Ru2Rh4Ni5 (No. 2) by r²SCAN => N(E) within ~0.4 eV of EF 1.387 states/eV per atom
MoAu5 (No. 10) by r²SCAN => N(E) within ~0.4 eV of EF 0.484 states/eV per atom, largest single-site spin moment (m_max) 2.282 μ_B
Pd5Bi (No. 67) by vdW-DF3-opt1 => N(E) within ~0.4 eV of EF 0.822 states/eV per atom
C12Br8N4S2 (No. 12) by LDA => N(E) within ~0.4 eV of EF 0.260 states/eV per atom
Ti6VCrMn8 (No. 139) by HSE06 => N(E) within ~0.4 eV of EF 0.673 states/eV per atom
CrAl (No. 221) by PBEsol+SOC => N(E) within ~0.4 eV of EF 1.202 states/eV per atom, largest single-site spin moment (m_max) 2.732 μ_B, maximum on-site orbital magnetic moment (absolute value) 0.002 μ_B
Mn2FeNi9 (P-3m1) by r2SCAN+rVV10 => N(E) within ~0.4 eV of EF 0.508 states/eV per atom, spin polarization P close to the Fermi level -35.47 %, largest single-site spin moment (m_max) 3.598 μ_B
Al2B5N4Sb3 (No. 160) by r2SCAN+rVV10 => N(E) within ~0.4 eV of EF 0.206 states/eV per atom
Sc6AsP4Bi (No. 12), same cell size and shape as Y6AsP4Bi by r²SCAN => N(E) within ~0.4 eV of EF 0.142 states/eV per atom
Nb5CrC3N3 (No. 156) by PBEsol => N(E) within ~0.4 eV of EF 0.449 states/eV per atom
FeCu2Al4 (R3m), R3m order with 75% unlike pairs by r²SCAN (remark: doubtful: the average over energy may be far from the value at the Fermi level itself, and can even change the other way) => N(E) within ~0.4 eV of EF 0.371 states/eV per atom
Zr3PtPdNiAl3 (P-62m) by PBEsol => N(E) within ~0.4 eV of EF 0.487 states/eV per atom, total-energy difference E − E(ordered P-6) -1.811 meV/atom
FeO2Br (No. 12) by PBEsol => N(E) within ~0.4 eV of EF 0.857 states/eV per atom, largest single-site spin moment (m_max) 3.638 μ_B
Cu5Au5Sn2 (No. 3), external pressure of 7.5 GPa by r²SCAN => N(E) within ~0.4 eV of EF 0.268 states/eV per atom
WTiSi2C4 (No. 156), P3m1-ordered, unlike-pair fraction 10% by LDA => N(E) within ~0.4 eV of EF 0.308 states/eV per atom
Sc2Ni8ZnAu (P-4m2) by r²SCAN => N(E) within ~0.4 eV of EF 0.814 states/eV per atom